formula	space group	case	method	result
SnSeS	-	two-dimensional structure	GGA-PBEsol	mean distance to the nearest neighbour 2.613 Å; height between the outermost atoms 3.222 Å; lattice constant a 6.449 Å; lattice constant b 11.17 Å; mean distance from Se to its 3 nearest neighbours 2.698 Å; mean distance from S to its 3 nearest neighbours 2.582 Å
In2AlGaAs3Sb	Pmm2	-	HSE06+D3(BJ)	calculated band gap 1.0 eV
NbWAl6	P4/mmm	-	r²SCAN	calculated band gap 0.0 eV
(001) NiMo surface	P4/nmm	10.9 Å thick	GGA-PBE	density of states within about 0.2 eV of the Fermi level 1.580 states/eV per atom